DFT results

HSE06 predicts that HgTeO2F2 [No. 63] has a theoretical direct gap Eg^dir of 4.77 eV and a theoretical SOC-corrected band gap of 4.68 eV.
PBEsol gives Fe2CuAl3 [P4/mmm] a mass density of 5.97 g cm⁻³, a decomposition energy (negative if stable) of 8 meV per atom and a N(EF) of 0.76 per eV per atom.
r2SCAN+U+rVV10 gives CdMn2WO6 [R3] a compression modulus of 147 GPa.
r2SCAN gives CaMgCoSnS4 [No. 11] a theoretical direct gap Eg^dir of 1.25 eV.
PBEsol+DMFT at 600 K with U = 7 eV and a fixed double counting predicts that Fe2CoCu [Fm-3m] (u: 7.0, double counting: fixed, bands: pbesol, kelvin: 600) has a smaller of the magnetic-ion shares of the valence and conduction band edge states in DMFT, taken as 0 when no gap exists or a wide band sets it of 0.00 %.
r2SCAN+rVV10 predicts that FeTa2Te6 [No. 12] has a mass density of 8.43 g cm⁻³, a decomposition energy (negative if stable) of 20 meV per atom, an E_coh of 4.37 eV/atom and a N(EF) of 0.30 per eV per atom.
r2SCAN predicts that SrMnN [No. 63] has a theoretical E_gap of 0.0 eV.
a learned potential, on a structure that the potential relaxed and DFT didn't predicts that Os3CuAl6 [No. 123] has an equilibrium volume V0 from ML force field relaxation only (no DFT relaxation) of 13.57 Å³/atom, a MLIP formation energy (MLIP-relaxed structure, no DFT relaxation) of -0.493 eV/atom and a ΔE_MLIP vs. competing phases (MLIP-relaxed, not DFT-relaxed) of 29 meV per atom.
r2SCAN+rVV10 predicts that RuSi2As4 [Pbca] (no spin) has an enthalpy of formation of -0.2 eV/atom.
r2SCAN+rVV10 gives Sc(AsF6)F2 [No. 62] a mass density of 3.12 g cm⁻³, a decomposition energy (negative if stable) of 2 meV per atom and an E_coh of 4.50 eV/atom.
r2SCAN gives Ag2OF [P21/c] a mass density of 7.40 g cm⁻³, a decomposition energy (negative if stable) of 21 meV per atom and an E_coh of 3.00 eV/atom.
r2SCAN gives InMoN2 [No. 162] a mass density of 7.85 g cm⁻³, a decomposition energy (negative if stable) of 66 meV per atom, an E_coh of 4.70 eV/atom and a N(EF) of 0.11 per eV per atom.